Simulation summary

## quartz (SiO$_2$) (space group P3$_2$21, #154), oxygen self-interstitial neighboring silicon-site carbon, charge +1, spin 1/2, about C1 symmetry, nucleus: O with 1 O at 1.33 Å and 1 Si at 1.71 Å, 1.33 Å from the atom with the most spin
r²SCAN on HSE06 geometries results
¹⁷O NQCC: -12.7 MHz
net spin within the atom's Voronoi cell: 0.267 electrons

## o-HfO$_2$ (space group Pca2$_1$, #29), interstitial hydrogen atom neighboring an interstitial hydrogen atom, charge +1, spin 1/2, about C1 symmetry, nucleus: O with 4 Hf at 2.12 to 2.21 Å, 2.55 Å from the atom with the most spin
r²SCAN on HSE06 geometries results
remark: this charge is never the stable one; the electron may be partly the host's own
¹⁷O NQCC: -1.38 MHz
net spin within the atom's Voronoi cell: 0.039 electrons

## InGaZnO$_4$ (space group P2/m, #10), gallium vacancy neighboring gallium-site tin, Ga and Zn ordered in rows, charge -1, spin 1/2, about C1 symmetry, nucleus: O with 2 Ga at 1.88 to 2.21 Å and 2 Zn at 1.98 to 1.99 Å, 2.55 Å from the atom with the most spin
PBEsol on HSE06 geometries results
remark: this charge is never the stable one; the sign means little, as η is near 1
¹⁷O NQCC: -2.90 MHz

## theta-Al$_2$O$_3$, oxygen-site nitrogen, charge 0, spin 1/2, on the O site with 3 Al at a mean 1.79 Å, about Cs symmetry, nucleus: O with 3 Al at 1.75 to 1.87 Å, 2.85 Å from the atom with the most spin, mean of 2 alike
r²SCAN on HSE06 geometries results
¹⁷O NQCC: 2.78 MHz
net spin within the atom's Voronoi cell: 0.012 electrons

## hafnon (HfSiO$_4$), oxygen vacancy neighboring the hafnium vacancy, charge -3, spin 1/2, about Cs symmetry, nucleus: O with 1 Si at 1.63 Å and 2 Hf at 2.12 to 2.26 Å, 1.63 Å from the atom with the most spin, mean of 2 alike
r²SCAN on HSE06 geometries results
¹⁷O NQCC: -2.83 MHz
net spin within the atom's Voronoi cell: 0.058 electrons

## ZnO, zinc vacancy, charge 0, spin 1, about Cs symmetry, nucleus: O with 3 Zn at 1.89 to 1.90 Å, 3.51 Å from the atom with the most spin
r²SCAN on HSE06 geometries results
¹⁷O NQCC: 1.88 MHz
net spin within the atom's Voronoi cell: 0.121 electrons